With r²SCAN+rVV10, we obtain for the band of the rock of NH2 bonded to Si (the higher in wavenumber of 2 such; 2 modes per cell) at the reacting site after the step N-H* + HfCl4 → N-HfCl3* + HCl on β-Si3N4(10-10) with 4.5 NH2 and 4.5 NH per nm² (1.3 nm² cell) (remark: such values missed their lab check in r2SCAN+rVV10; the product may have lower forms) an intensity-weighted mean harmonic frequency of 929 cm-1 and a harmonic wavenumber with deuterium substituted for hydrogen of 733 cm-1. Calculations on the band of the rock of CH3 bonded to Si (the highest in wavenumber of 3 such; 3 modes per cell) at the reacting site before the step O-SiMe3* + AlCl3 → O-AlCl2* + SiMe3Cl (earlier: SiMe3(NMe2) binds at O-H and loses NMe2 as HNMe2) on OH-terminated α-cristobalite SiO2(101) with 4.9 single Si-OH groups per nm² (simulation cell of 1.6 nm²) with rev-vdW-DF2 (remark: such values missed their lab check in r2SCAN+rVV10) yield an intensity-weighted mean harmonic frequency of 839 cm-1. With rev-vdW-DF2, we obtain for the band of the bend of CH bonded to two C and Ru (mixed with the bend of CH bonded to two C; the 2nd highest in wavenumber of 6 such; one mode per cell) at the reacting site before the step C5H5* + H* → CpH (earlier: CpH dissociates at a bond to H) on adsorbate-free Ru(0001) (simulation cell of 1.0 nm²) (remark: such values missed their lab check in r2SCAN+rVV10) a ν̃_harm of 1205 cm-1. With DFT-PBEsol, we obtain for the band of the Mo-O stretch of O bonded to Mo and Si (one mode per cell) at the reacting site after the step MoO2Cl2 → MoO2Cl* + Cl* on adsorbate-free Si(100) with tilted dimers in a p(2×2) arrangement (simulation cell of 1.2 nm²) (remark: the product may have lower forms) a ν̃_harm of 609 cm-1. Calculations on the band of the Al-N stretch of NH2 bonded to Al (one mode per cell) at the reacting site after the step N-H* + SiMe3(NMe2) → N-SiMe3* + HNMe2 on AlN(10-10) with all Al on-top sites singly occupied by NH2 and all N on-top sites by H (simulation cell of 0.9 nm²) with rev-vdW-DF2 (remark: the product may have lower forms) yield a ν̃_harm of 705 cm-1. Calculations on the band of the Mo-F stretch of F bonded to Mo (mixed with the Al-O stretch of OH bonded to two Al; one mode per cell) at the reacting site before the step O-H* + (O)2MoF4* → (O)3MoF3* + HF (earlier: MoF6 binds at O-H and loses F as HF, then the grafted group loses F as HF to another O-H) on (0001)-oriented α-Al2O3 with a hydroxylated surface (15.3 bridging OH sites/nm²) (simulation cell of 1.4 nm²) with rev-vdW-DF2 (remark: such values missed their lab check in r2SCAN+rVV10; less sure, as it couples to atoms that were held) yield a ν̃_harm of 563 cm-1. With RPBE at r²SCAN's lattice, we obtain for Al on Ga's site next to Si on Ga's site in β-Ga2O3 (C2/m) (charge +1, at a 6-fold site of Ga and a 4-fold site of Ga, Cs symmetry, local vibrational mode: the 2nd highest of 4) (remark: its lab check passed, but had no case like this) a ν_harm of 868 cm-1. With HSE06 at r²SCAN's lattice, we obtain for a strontium-on-lanthanum substitution neighboring the hydrogen interstitial in rhombohedral LaAlO3 (R-3c) (charge 0, C1 symmetry, local vibrational mode: the 2nd highest of 3, a bend or wag of H across its bond to O) a ν_harm of 1138 cm-1. With DFT-r2SCAN, we obtain for a phosphorus-on-selenium substitution neighboring a tantalum-on-tungsten substitution in 2H-WSe2 (P63/mmc) (2H polytype, at the measured lattice, charge 0, Cs symmetry, local vibrational mode: the 3rd highest of 3, mainly a stretch of Ta-P) a ν_harm of 352 cm-1. Calculations on a nitrogen-on-tellurium substitution neighboring the tellurium vacancy in ZnTe (F-43m) (charge +1, Cs symmetry, local vibrational mode: the highest of 6 found about its light atoms, mainly a stretch of Zn-N) with RPBE at r²SCAN's lattice (remark: the structure may be metastable in r2SCAN; further local modes may be missing) yield a harmonic vibrational frequency (64-site supercell, single k-point) of 556 cm-1. With PBEsol at r²SCAN's lattice, we obtain for a magnesium-on-indium substitution neighboring a nitrogen-on-oxygen substitution in bixbyite In2O3 (Ia-3) (charge +1, C1 symmetry, local vibrational mode: the 2nd highest of 2, in a phonon gap) (remark: its lab check passed, but had no case like this; may lie within the host's longitudinal optical band) a ν_harm of 261 cm-1. Calculations on the band of the in-plane vibration of H bonded to three Mo (the highest in wavenumber of 3 such; one mode per cell) at the reacting site after the step SiH3* → SiH2* + H* (earlier: SiH4 dissociates at its bond to H) on adsorbate-free Mo(110) (simulation cell of 1.1 nm²) with r²SCAN+rVV10 (remark: such values missed their lab check in r2SCAN+rVV10; the product may have lower forms) yield a ν̃_harm of 919 cm-1 and a harmonic wavenumber with deuterium substituted for hydrogen of 652 cm-1. Calculations on the band of the rock of CH3 bonded to C (mixed with the twist of CH2 bonded to C and Ir; twist of CH2 bonded to C and Zn; the highest in wavenumber of 3 such; 2 modes per cell) at the reacting site after the step ZnEt2 → ZnEt* + Et* on bare Ir(111) (1.0 nm² cell) with rev-vdW-DF2 (remark: such values missed their lab check in r2SCAN+rVV10; the product may have lower forms) yield an intensity-weighted mean harmonic frequency of 1195 cm-1. Calculations on a phosphorus-on-germanium substitution neighboring the germanium vacancy in quartz-type GeO2 (charge -1, C1 symmetry, local vibrational mode: the highest of 6 found about its light atoms, mainly a stretch of O-P) with PBEsol at r²SCAN's lattice (remark: its lab check passed, but had no case like this; further local modes may be missing) yield a ν_harm of 1256 cm-1. Calculations on a boron-on-gallium substitution neighboring a lithium-on-gallium substitution in hexagonal GaN (charge -1, C1 symmetry, local vibrational mode: the 9th highest of 9, in a phonon gap) with DFT-r2SCAN (remark: its lab check passed, but had no case like this) yield a ν_harm of 365 cm-1, a harmonic LVM frequency for ¹⁰B instead of ¹¹B at the defect B site of 366 cm-1, a harmonic vibrational wavenumber after ⁷Li → ⁶Li substitution of the defect Li atom of 371 cm-1 and a mode wavenumber in the harmonic approximation (one N 1.60 Å from the defect's B labelled as ¹⁵N rather than ¹⁴N) of 360 cm-1. Calculations on the band of the rock of CH3 bonded to C (mixed with the C-C stretch of CH3 bonded to C; the lower in wavenumber of 2 such; one mode per cell) at the reacting site before the step O-SiH2(NEt2)* + H2O → O-SiH2(OH)* + HNEt2 (earlier: SiH2(NEt2)2 binds at O-H and loses NEt2 as HNEt2) on amorphous InGaZnO4 surface carrying 6.9 × 10¹⁴ OH/cm² (simulation cell of 1.2 nm²) with r²SCAN+rVV10 (remark: such values missed their lab check in r2SCAN+rVV10; one small patch, and a learned potential made the glass) yield a ν̃_harm of 1095 cm-1 and a harmonic wavenumber with deuterium substituted for hydrogen of 917 cm-1. With PBEsol at r²SCAN's lattice, we obtain for the arsenic vacancy neighboring the hydrogen interstitial in zinc-blende GaAs (F-43m) (charge +2, C3v symmetry, local vibrational mode: the highest of 2, mainly a stretch of Ga-H) a harmonic vibrational frequency (64-site supercell, single k-point) of 1555 cm-1. With r²SCAN+rVV10, we obtain for the band of the bend of OH bonded to two Zr (the 3rd highest in wavenumber of 4 such; 3 modes per cell) at the reacting site after the step O-H* + MoO2Cl2 → O-MoO2Cl* + HCl on hydroxylated m-ZrO2(001) with 7.5 bridging OH/nm² (simulation cell of 1.1 nm²) (remark: such values missed their lab check in r2SCAN+rVV10; the product may have lower forms) an intensity-weighted mean harmonic frequency of 731 cm-1 and a harmonic wavenumber with deuterium substituted for hydrogen of 556 cm-1. With r²SCAN+rVV10, we obtain for the band of the skeletal bend at N bonded to two Al and two C (mixed with the symmetric Al-N stretch of N bonded to two Al and two C; one mode per cell) at the reacting site before the step SiMe3* → SiMe2* + Me* (earlier: SiMe3(NMe2) dissociates at its bond to NMe2) on bare Al(111) (1.1 nm² cell) (remark: such values missed their lab check in r2SCAN+rVV10) a ν̃_harm of 512 cm-1 and a harmonic wavenumber with deuterium substituted for hydrogen of 459 cm-1. With r²SCAN+rVV10, we obtain for a loss peak (mostly the symmetric C-H stretch of CH3 bonded to O) in the infrared difference spectrum (after less before, reacting groups only, field normal to the surface, 20 cm-1 line width) of the step OMe* → O* + CH3* (earlier: OMe is adsorbed alone) on adsorbate-free Rh(111) (simulation cell of 1.0 nm²) (remark: such values missed their lab check in r2SCAN+rVV10; the product may have lower forms) a ν̃_harm of 2998 cm-1. With RPBE, we obtain for a carbon-on-sulfur substitution neighboring the sulfur vacancy in 2H-MoS2 (2H polytype, at the measured lattice, charge 0, C3v symmetry, local vibrational mode: the highest of 2, 2-fold degenerate) a ν_harm of 720 cm-1. With DFT-r2SCAN, we obtain for a zirconium-on-yttrium substitution neighboring the oxygen self-interstitial in cubic Y2O3 (charge -2, C1 symmetry, local vibrational mode: the highest of 2, mainly a stretch of Zr-O) (remark: its lab check passed, but had no case like this) a ν_harm of 676 cm-1 and an ω_harm (¹⁶O→¹⁸O at defect O) of 665 cm-1. With RPBE at r²SCAN's lattice, we obtain for Al on Si's site next to N on O's site in HfSiO4 (I41/amd) (charge +3, C1 symmetry, local vibrational mode: the only one, mainly a stretch of O-N) (remark: its lab check passed, but had no case like this) a ν_harm of 1742 cm-1. Calculations on an aluminum-on-zinc substitution neighboring the zinc vacancy in wurtzite ZnO (charge -1, C1 symmetry, local vibrational mode: the 2nd highest of 7 found about its light atoms, mainly a stretch of O-Al) with PBEsol at r²SCAN's lattice (remark: its lab check passed, but had no case like this; the defect has a further local mode, which wasn't calculated) yield a ν_harm of 655 cm-1.